First-principles data

NaUN2 (C2/c, No. 15) by r2SCAN meta-GGA -> largest atomic moment 0.93 μB, magnetisation 0.00 T, lead of parallel spins over the best other order -16 meV per magnetic atom
EuPdAu4 (R3m) by r2SCAN meta-GGA -> bulk modulus 117 GPa
Gd3MgH4 (P4/mmm, No. 123) by r2SCAN meta-GGA -> calculated band gap 0.00 eV
Au3TeBr (R3m, No. 160) by r²SCAN+rVV10 -> density 9.77 g/cm³, energy above competing phases 247 meV/atom, cohesive energy 2.98 eV/atom